First-principles data

According to r2SCAN, RuPt15Si8 [#216] has a formation energy per atom of -0.8 eV per atom. According to r2SCAN, MnNbCl6 [P-31c] has a density ρ of 2.80 g cm⁻³, a formation energy with respect to competing phases of 31 meV atom⁻¹ and an E_coh of 3.71 eV per atom. According to r²SCAN+rVV10, the (1 0 0) face of spinel ZnSc2S4 (remark: may be polar) has a γ_surf of 0.9 J/m2. According to r²SCAN+U, CuNiMnO4 [#95] has a K_0 of 183 GPa.